DFT results

At the r2SCAN level, silver hexafluoroarsenate(V) (space group R-3, no. 148) shows an enthalpy of formation of -2.08 eV/atom. At the r2SCAN+rVV10 level, PrMgAl$_{4}$ (space group F-43m, no. 216) shows a calculated density of 3.73 g cm⁻³, a formation energy with respect to competing phases of 103 meV per atom and a D(E$_{F}$) of 1.03 per eV per atom. According to r2SCAN+D3, bromine (space group Immm, no. 71) has an enthalpy of formation of 0.13 eV/atom. At the r2SCAN+U level, KLi$_{2}$CrF$_{6}$ (space group P4mm, no. 99) shows a volume per atom of 12.7 Å^3/atom. According to r2SCAN, CePd2Sn2 (space group P4/nmm) has a calculated E$_{g}$ of 0.00 eV. According to r2SCAN+U, Co$_{2}$Cr$_{3}$O$_{12}$ (space group P622, no. 177) (no spin) has a calculated density of 3.29 g cm⁻³. At the PBE0 level, BaHgO$_{2}$ (space group P6$_{3}$/mmc, no. 194) shows a bandgap calculated with the PBE0 hybrid functional of 4.60 eV. According to r2SCAN, Rb$_{2}$Bi$_{2}$(SeO$_{3}$)$_{3}$F$_{2}$ (space group Cm, no. 8) has an enthalpy of formation of -1.51 eV/atom.